DFT results

We ran PBEsol on SnTa4C2Se (space group P-6m2, hexagonal) (uniaxial strain ∥ [1-100]: +3%, transverse dimensions constant) (remark: doubtful) and found that its total energy per atom referenced to zero strain is 11.79 meV atom⁻¹.